Calculations on Cu₂TaW (P6̄m2) (fixed TiTaCu₂ cell) with DFT-r2SCAN yield a ρλ perpendicular to the c-axis of 7.072 10⁻¹⁶ Ω m² and a ρ0λ along c of 13.83 10⁻¹⁶ Ω m².

Calculations on HfZrTiN3 (P3m1) with DFT-PBEsol yield a ρλ perpendicular to the c-axis of 7.927 10⁻¹⁶ Ω m², a ρ0λ along c of 8.735 10⁻¹⁶ Ω m², a Voigt-Reuss-Hill Poisson ratio ν_VRH of 0.242, a longitudinal wave speed cL in a polycrystal of 7.426 km s⁻¹, a polycrystalline shear wave velocity of 4.333 km s⁻¹ and a θD^el of 646.1 K.

With DFT-PBEsol, we obtain for Sc2Sn (P63/mmc) a ρλ perpendicular to the c-axis of 20.13 10⁻¹⁶ Ω m², a ρ0λ along c of 6.392 10⁻¹⁶ Ω m², a Voigt-Reuss-Hill Poisson ratio ν_VRH of 0.282, a longitudinal wave speed cL in a polycrystal of 4.980 km s⁻¹, a polycrystalline shear wave velocity of 2.743 km s⁻¹ and a θD^el of 325.6 K.

With DFT-PBEsol, we obtain for NbWC (P3̄m1) a ρλ perpendicular to the c-axis of 11.06 10⁻¹⁶ Ω m², a ρ0λ along c of 10.69 10⁻¹⁶ Ω m², a Voigt-Reuss-Hill Poisson ratio ν_VRH of 0.266, a longitudinal wave speed cL in a polycrystal of 6.273 km s⁻¹, a polycrystalline shear wave velocity of 3.542 km s⁻¹ and a θD^el of 498.5 K.